| crystal | symmetry | method | refractive index in the long-wavelength limit | electronic contribution to the dielectric constant | index of refraction at 589 nm | optical birefringence (λ → ∞) | birefringence at a wavelength of 589 nm | photon energy at which the direct absorption coefficient reaches 1 μm⁻¹ [eV] |
|---|---|---|---|---|---|---|---|---|
| triclinic Cl8H2KPd | P-1 | r2SCAN+rVV10 shifted to the HSE06 gap | 2.21 | 4.88 | 2.43 | 0.390 | 0.657 | 1.82 |